First-principles data

HfO2 in Pca21, vacancy of Hf next to a vacancy of O, charge -1, spin 1/2, on the O site with 3 Hf at a mean 2.10 Å, about C1 symmetry, nucleus: Hf with 7 O at 2.03 to 2.25 Å, 2.08 Å from the atom with the most spin / DD-PBE0 on HSE06 geometries (remark: this charge is never the stable one; the electron may be partly the host's own; the isotropic part lacks core polarization) / ¹⁷⁷Hf isotropic hyperfine parameter a_iso: -21.6 MHz / ¹⁷⁷Hf dipolar HFC A_dip (A∥ = A_iso + 2A_dip): 0.53 MHz